DFT results

paramontroseite VO2 [Pnma], Pb substituting for V, 1 in 8 / PBEsol / DOS within ~0.4 eV of EF: 0.471 states/eV per atom / spin polarisation of the electronic states near the Fermi level: 68.36 % / total magnetic moment per cell: 5 Bohr magnetons / highest spin magnetic moment among all atomic sites: 0.824 Bohr magnetons
Hf3GaN2 [P63/mmc] / HSE12 / DOS within ~0.4 eV of EF: 0.271 states/eV per atom / G_VRH: 142.7 GPa / E_Hill: 346.0 GPa / elastic stiffness constant C11: 402.8 GPa / elastic stiffness constant C12: 98.54 GPa / elastic stiffness constant C13: 118.7 GPa
orthorhombic ruthenium diboride, Zn-for-Ru substitution, 1 in 8 / r2SCAN-L / DOS within ~0.4 eV of EF: 0.272 states/eV per atom
Fe5Co7 [P3m1], Ir-for-Co substitution (site 7 of 7), 14.3% Ir / PBEsol (remark: doubtful) / DOS within ~0.4 eV of EF: 1.361 states/eV per atom / spin polarisation of the electronic states near the Fermi level: -13.48 % / total magnetic moment per cell: 15.07 Bohr magnetons / highest spin magnetic moment among all atomic sites: 2.408 Bohr magnetons
Si3C [P-1] / PBEsol / DOS within ~0.4 eV of EF: 0.224 states/eV per atom
Y2ScIrGa3SnGe [Pm] / N12 / DOS within ~0.4 eV of EF: 0.322 states/eV per atom
Pd2Bi [P-62m], Ni-for-Pd substitution (13-fold site), 1 in 18 / r2SCAN / DOS within ~0.4 eV of EF: 0.486 states/eV per atom
Pt3In8Ga [Pm-3m] / r2SCAN / DOS within ~0.4 eV of EF: 0.319 states/eV per atom
ZrNbGa [P4/nmm], neutral missing Nb atom, 24-atom cell / HSE06 / DOS within ~0.4 eV of EF: 0.625 states/eV per atom
TaPd3 [P21/m], Ni substituting for Pd (site 4 of 4), 1 in 24 / r2SCAN / DOS within ~0.4 eV of EF: 0.411 states/eV per atom
Ca8Y [I4/mmm] / PBEsol / DOS within ~0.4 eV of EF: 1.424 states/eV per atom
Zr2PdAu [P4/mmm], Cd-for-Au substitution, 1 in 8 / r2SCAN+SOC / DOS within ~0.4 eV of EF: 0.961 states/eV per atom
A-site-ordered perovskite YCr4Cu3O12, neutral missing Cr atom, 40-atom cell / r2SCAN (remark: doubtful) / DOS within ~0.4 eV of EF: 0.304 states/eV per atom / spin polarisation of the electronic states near the Fermi level: 38.88 % / total magnetic moment per cell: 6.12 Bohr magnetons / highest spin magnetic moment among all atomic sites: 2.138 Bohr magnetons
Cu (copper) / OFR2 / DOS within ~0.4 eV of EF: 0.300 states/eV per atom
Cu3Al [Pmmn], Na-for-Al substitution, 12.5% Na / SCAN+rVV10 / DOS within ~0.4 eV of EF: 0.291 states/eV per atom
FeAl5 [I4/mcm], neutral Al on the Fe site, 24-atom cell / PBEsol+SOC / DOS within ~0.4 eV of EF: 0.423 states/eV per atom
Ru2PtNiAl4 [P4/mmm] / HSE06 / DOS within ~0.4 eV of EF: 0.198 states/eV per atom
La4SnAsS2 [P2/m], neutral H interstitial defect, 32-atom cell / r2SCAN / DOS within ~0.4 eV of EF: 0.296 states/eV per atom
MoRu2Si [P4/mmm] / r2SCAN / DOS within ~0.4 eV of EF: 0.559 states/eV per atom
LaPd6Cu6 [C2/m], neutral missing Pd atom (site 3 of 3), 26-atom cell / PBEsol / DOS within ~0.4 eV of EF: 0.359 states/eV per atom
SnGe5 [P-3m1] / LDA (remark: doubtful) / DOS within ~0.4 eV of EF: 0.124 states/eV per atom
SrMg6Al2 [P4/mmm], neutral N interstitial defect, 72-atom cell / HSE06 / DOS within ~0.4 eV of EF: 0.381 states/eV per atom
V4W3Mn [P4/mmm], neutral vanadium on the Mn site, 32-atom cell / SOGGA11 / DOS within ~0.4 eV of EF: 0.812 states/eV per atom
Co2Pt4AuCu [P4mm] / r2SCAN / DOS within ~0.4 eV of EF: 0.764 states/eV per atom / spin polarisation of the electronic states near the Fermi level: -44.11 % / highest spin magnetic moment among all atomic sites: 2.164 Bohr magnetons
Sc3In2Al [P4/mmm] / HSE12 / DOS within ~0.4 eV of EF: 0.505 states/eV per atom
Ag4Cu4PO5 [P2/c], middle pair / HSE06 (remark: doubtful: the cells may be in different spin or electronic states, so their differences needn't come from the stated change) / DOS within ~0.4 eV of EF: 0.201 states/eV per atom
CuF3 (copper(III) fluoride) [Im-3], neutral interstitial F, 32-atom cell / HSEsol (remark: doubtful: the cells may be in different spin or electronic states, so their differences needn't come from the stated change) / DOS within ~0.4 eV of EF: 0.273 states/eV per atom
Li2SrAg2P2 [R-3m], S-for-P substitution, 1 in 8 / PBEsol / DOS within ~0.4 eV of EF: 0.150 states/eV per atom
YRhInGa4 [P4/mmm], Cu-for-Ga substitution, 1 in 16 / PBEsol / DOS within ~0.4 eV of EF: 0.305 states/eV per atom
MoReS3Te [Pm], P-for-S substitution (site 1 of 3), 16.7% P / rVV10 / DOS within ~0.4 eV of EF: 0.494 states/eV per atom
Mo2Co3NiSi6 [Pm] / WC / DOS within ~0.4 eV of EF: 0.451 states/eV per atom
Sc2CuAl [P4/mmm] / WC / DOS within ~0.4 eV of EF: 0.744 states/eV per atom